Computed values

formula; symmetry; method; result
TlH4Cl; C2/m; r2SCAN+rVV10; V/N 16.6 A^3/atom
NaHg2GaF8; P2/m; r2SCAN; hole effective mass along [010] 1.6 m₀